1. GeO2, doped with 10^15 cm⁻³ Al, grown at 950 °C with anion share 1: r²SCAN EF (T = 300 K) 0.275 eV, log10 dopant solubility [cm^-3] 20.38, dopant supersaturation -2.25 eV
2. cubic-phase GaN containing 10^16.2 magnesium atoms/cm³ and 10^16.4 oxygen atoms/cm³, grown in 10^−2 bar of hydrogen at 1020 °C (anion share 1) and subsequently heat-treated at 975 °C: r²SCAN (remark: hydrogen from H2 or its compound with the anion, whichever gives it the lower chemical potential) EF (T = 300 K) 1.78 eV, acceptor level above the valence band maximum 0.127 eV
3. ZnO doped to 10^18.1 cm⁻³ with lithium, grown at 1150 °C in 10^0 bar of hydrogen with the anion chemical potential a fraction 0.9 of the way from the anion-poor to the anion-rich limit, and subsequently annealed at 900 °C: r²SCAN (remark: hydrogen from H2 or its compound with the anion, whichever gives it the lower chemical potential) EF (T = 300 K) 0.172 eV, acceptor level above the valence band maximum 0.234 eV, log10 of the compensating charge concentration in cm⁻³ 12.15, log10 dopant solubility [cm^-3] 21.03, dopant supersaturation -1.33 eV